{"compound": "Cs2Zn3Te4", "space_group": "Ibam", "system": "(001) surface", "method": "DFT-r2SCAN", "surface energy [J/m²]": 0.22}
{"compound": "Pb4Sn2TaSbO13", "space_group": "C2", "system": "(11-1) surface", "method": "DFT-r2SCAN", "remark": "may be polar", "surface energy [J/m²]": 1.03}
{"compound": "SnGe3O8", "space_group": "Cmmm", "system": "(221) surface", "method": "DFT-r2SCAN", "surface energy [J/m²]": 1.30}
{"compound": "Sc2Tc3Ru(10-12) surface", "space_group": "P63/mmc", "method": "DFT-r2SCAN", "surface energy [J/m²]": 2.38}
{"compound": "Nb3Cu(103) surface", "space_group": "P4/nmm", "method": "DFT-r2SCAN", "surface energy [J/m²]": 2.33}
{"compound": "RbCuCdTe2(001) surface", "space_group": "Pnma", "method": "r2SCAN+rVV10", "surface energy [J/m²]": 0.38}
{"compound": "BaRh2SnO6", "space_group": "Cmcm", "system": "(001) surface", "method": "DFT-r2SCAN", "surface energy [J/m²]": 0.79}
{"compound": "Mg2Be8Se7S3(201) surface", "space_group": "P-4m2", "method": "r2SCAN+rVV10", "surface energy [J/m²]": 0.78}
{"compound": "L10 CoNi", "space_group": "P4/mmm", "system": "(100) surface", "method": "DFT-r2SCAN", "surface energy [J/m²]": 2.66}
{"compound": "InAlN2", "space_group": "Pna21", "system": "(110) surface", "method": "r2SCAN+rVV10", "surface energy [J/m²]": 2.10}
{"compound": "trifluoramine oxide(11-2) surface", "space_group": "Cc", "method": "r2SCAN+rVV10", "surface energy [J/m²]": 0.11}
{"compound": "RbKZn3Te4", "space_group": "Ima2", "system": "(211) surface", "method": "r2SCAN+rVV10", "surface energy [J/m²]": 0.36}
{"compound": "NaLiGeP2", "space_group": "P2/m", "system": "(100) surface", "method": "DFT-r2SCAN", "surface energy [J/m²]": 0.49}
{"compound": "LuCuO2", "space_group": "P63/mmc", "system": "(10-10) surface", "method": "DFT-r2SCAN", "surface energy [J/m²]": 0.93}
{"compound": "Ag2GeTe3(021) surface", "space_group": "Cc", "method": "r2SCAN+rVV10", "surface energy [J/m²]": 0.42}
{"compound": "Os2TiAl(311) surface", "space_group": "Fm-3m", "method": "DFT-r2SCAN", "surface energy [J/m²]": 3.03}
{"compound": "BaPt2Au", "space_group": "R-3m", "system": "(10-17) surface", "method": "DFT-r2SCAN", "surface energy [J/m²]": 0.93}
{"compound": "Na6ZnO4", "space_group": "P63mc", "system": "(21-30) surface", "method": "DFT-r2SCAN", "surface energy [J/m²]": 0.63}
{"compound": "BeSiF6", "space_group": "R-3", "system": "(2-1-13) surface", "method": "DFT-r2SCAN", "surface energy [J/m²]": 0.47}
{"compound": "K4Te3S3", "space_group": "P1", "system": "(1-11) surface", "method": "r2SCAN+rVV10", "surface energy [J/m²]": 0.29}
{"compound": "SrZrN2", "space_group": "R-3m", "system": "(10-14) surface", "method": "DFT-r2SCAN", "surface energy [J/m²]": 0.78}
{"compound": "NaGaSb4(001) surface", "space_group": "Pnma", "method": "r2SCAN+rVV10", "surface energy [J/m²]": 0.50}
{"compound": "PtInTaO6(211) surface", "space_group": "P42nm", "method": "DFT-r2SCAN", "remark": "may be polar", "surface energy [J/m²]": 1.65}
{"compound": "Sc5SiTe5(101) surface", "space_group": "C2/m", "method": "r2SCAN+rVV10", "surface energy [J/m²]": 0.64}
{"compound": "Ga3Si2As3(01-12) surface", "space_group": "R3m", "method": "DFT-r2SCAN", "remark": "may be polar", "surface energy [J/m²]": 0.90}
{"compound": "Y2Au6Cd", "space_group": "I4/mmm", "system": "(112) surface", "method": "DFT-PBEsol", "surface energy [J/m²]": 1.00}
{"compound": "CaSnTe2(110) surface", "space_group": "P4/mmm", "method": "r2SCAN+rVV10", "surface energy [J/m²]": 0.41}
{"compound": "Pb3Sb4O9(11-20) surface", "space_group": "R3", "method": "DFT-r2SCAN", "surface energy [J/m²]": 0.16}
{"compound": "Sc12C5S7", "space_group": "C2/m", "system": "(101) surface", "method": "DFT-r2SCAN", "surface energy [J/m²]": 0.92}
{"compound": "SrLaAlTiO6(110) surface", "space_group": "F-43m", "system": "different surface termination", "method": "DFT-r2SCAN", "remark": "may be polar", "surface energy [J/m²]": 4.16}
{"compound": "Cs2Bi2V2WO12", "space_group": "C2/c", "system": "(010) surface", "method": "DFT-r2SCAN", "surface energy [J/m²]": 0.26}
{"compound": "thallium dilead pentabromide(001) surface", "space_group": "I4/mcm", "system": "different surface termination", "method": "r2SCAN+rVV10", "remark": "may be polar", "surface energy [J/m²]": 0.39}